DFT results

Antimony on the sulfur site (Sb_S) (site 3 of 3) in monoclinic hafnium trisulfide (space group #11) (on 1 of 24 sublattice sites) was studied in r2SCAN+D3(BJ), where its substitutional energy equals 4.00 eV. Tantalum on the vanadium site (Ta_V) in tetragonal SnVW (space group #139) (on 1 of 10 sublattice sites) was studied in HSE, where its mean density of states in a window of roughly ±0.4 eV centred on E_F equals 0.562 states/eV per atom. Within r²SCAN, zinc on the copper site (Zn_Cu) (next to 6 Cu, 3 Mg and 3 Sr) in trigonal Cu₈Mg₃Sr (space group #156) (on 1 of 24 sublattice sites) is found to have a unit-cell parameter a of 5.042 Å, a cell length c of 8.386 Å, an average bond length at the dopant site (12 nearest neighbors) of 2.828 Å and a per-atom volume change ΔV/V_0 of 0.485 %. The (101) face of tetragonal CoSnTi₄ (space group #124) (4.0 Å slab) was studied in LDA (remark: doubtful: it includes the strain energy of another functional's geometry), where its surface energy equals 1.80 J/m². Within r²SCAN, the (112̄0) face of rhombohedral Sb₂SrTi (space group #166) (6.2 Å slab) is found to have a mean density of states in a window of roughly ±0.2 eV centred on E_F of 0.853 states/eV per atom. Fluorine on the boron site (F_B) in orthorhombic titanium monoboride (space group #62) (on 1 of 16 sublattice sites) was studied in GGA-PBEsol, where its substitutional energy equals -0.22 eV. Within HSE12s, the (100) face of tetragonal GaIr₂SiY (space group #129) (4.1 Å slab) is found to have a calculated bandgap of 0.00 eV. Within PBEsol+SOC, tetragonal As₄CaCo₄La (space group #123) is found to have a total magnetic moment per atom of 0.27 Bohr magnetons per atom. cubic potassium hexabromoosmate (space group #225) was studied in HSEsol, where its max. atomic spin moment m_s equals 1.536 μB. Ga substituting for Al in TiAlN2 (space group I-42d) (1 in 8) was studied in OFR2 (remark: doubtful: it includes the strain energy of another functional's geometry), where its substitutional energy equals 1.89 eV. Within vdW-DF2, the (10-11) surface of hcp Ni (space group P63/mmc) (3.7 Å film) is found to have a surface energy of 1.90 J/m². Experimentally, Ni (Fm-3m) has a mean surface energy of 1.86 J/m². The (101̄0) face of hexagonal In₅NiY₃ (space group #189) (12.8 Å slab) was studied in r²SCAN, where its mean nearest-neighbour distance equals 2.853 Å, its vertical distance between the film's topmost and bottommost nuclei equals 11.29 Å and its smallest interatomic separation equals 2.745 Å. Se substituting for S in RhSnS (space group P-1) (1 in 12) was studied in HSE, where its calculated widest band gap in the vicinity of the Fermi level equals 0.523 eV and its calculated E_LUMO − E_HOMO equals 0.523 eV. Within GGA-PBEsol, orthorhombic NiPdRh₄Ti₂ (space group #65) is found to have a mean atomic volume of 13.4 Å³/atom. Within GGA-PBEsol, cubic ordered Ba₀.₅Sr₀.₅Hf₀.₅Zr₀.₅O₃ (space group #216) is found to have a mean atomic volume of 14.2 Å³/atom. Within rev-vdW-DF2, bromine on the sulfur site (Br_S) (site 4 of 4) in trigonal CuS₄Ta₂ (space group #156) (on 1 of 16 sublattice sites) is found to have a substitutional energy of 1.08 eV. Selenium on the antimony site (Se_Sb) (site 1 of 2) in trigonal GST-147 (on 1 of 16 sublattice sites) was studied in PET-OMat-S (machine-learned potential) (remark: doubtful: it includes the strain energy of another functional's geometry), where its substitutional energy equals 1.02 eV. Within SCAN, tetragonal Hf₄MoSi₄Ti (space group #83) is found to have a mean density of states in a window of roughly ±0.4 eV centred on E_F of 0.497 states/eV per atom. Within r²SCAN, orthorhombic MgPd₃ (space group #69) is found to have a mean atomic volume of 15.3 Å³/atom. Within r²SCAN, rhombohedral Ga₅InSb₆ (space group #146) is found to have a unit-cell parameter a of 7.567 Å and a cell length c of 21.62 Å. Within GGA-PBEsol, Co substituting for Nb in Nb2O5 (space group P-1) (1 in 8) (remark: doubtful: it relaxed to a cell whose proportions differ from the given one's by over 8%) is found to have a substitutional energy of 8.88 eV. Tantalum on the niobium site (Ta_Nb) in rhombohedral NbTe₈Zr₃ (space group #166) (on 1 of 4 sublattice sites) was studied in r²SCAN, where its mean density of states in a window of roughly ±0.4 eV centred on E_F equals 0.411 states/eV per atom. The (101̄0) face of hexagonal Al₅CuY₃ (space group #189) (12.0 Å slab) was studied in LDA, where its workfunction equals 3.50 eV. Within r2SCAN+rVV10, phosphorus on the nitrogen site (P_N) in cubic K₂N₆NiO₁₂Pb (space group #202) (on 1 of 12 sublattice sites) is found to have a total spin magnetic moment of the cell of 4 μB and a max. atomic spin moment m_s of 1.512 μB. Within SCAN+rVV10, rhombohedral Al₂Nb₂Ti₃ (space group #166) is found to have a mean density of states in a window of roughly ±0.2 eV centred on E_F of 1.111 states/eV per atom. Within GW (G₀W₀@r2SCAN), a neutral phosphorus vacancy (V_P) (site 2 of 4) in rhombohedral Al₅GaP₆ (space group #146) (48-site supercell) is found to have a calculated widest band gap in the vicinity of the Fermi level of 1.413 eV and a calculated E_LUMO − E_HOMO of 0.700 eV. Within GGA-PBEsol, the (112̄0) face of trigonal Al₄N₃P (space group #156) (6.5 Å slab) is found to have an ionization energy of 4.92 eV. Within r²SCAN, the (010) face of monoclinic ScTe₃Y (space group #11) (6.3 Å slab) is found to have an electron affinity χ of 4.30 eV. Indium on the magnesium site (In_Mg) in orthorhombic Mg₂RhSr (space group #63) (on 1 of 16 sublattice sites) was studied in HSEsol, where its mean density of states in a window of roughly ±0.4 eV centred on E_F equals 0.420 states/eV per atom. Within r²SCAN, Ga substituting for Zn (site 5 of 5) in Mg3Zn5S5Te3 (space group P3m1) (1 in 15) is found to have a substitutional energy of 1.28 eV. Within r²SCAN, niobium on the titanium site (Nb_Ti) (site 1 of 2) in rhombohedral C₄MoTi₂V (space group #160) (on 1 of 8 sublattice sites) (remark: doubtful: the cells may differ in a second way, such as a distortion that only some of them made, so their differences needn't come from the stated change) is found to have a substitutional energy of 0.45 eV. monoclinic Co₂FeRh₆Ti₃ (space group #12) was studied in GGA-PBEsol (remark: not the ground state), where its TiRh₂Co–TiRh₂Fe mixing energy (P4/mmm endmembers as reference) equals -1.707 meV atom⁻¹, its Poisson's ratio ν_H in the Hill approximation equals 0.283, its polycrystalline P-wave velocity equals 6.326 km s⁻¹, its v_t (polycrystal) equals 3.482 km s⁻¹ and its Debye temperature Θ_D from the average sound velocity equals 491.6 K.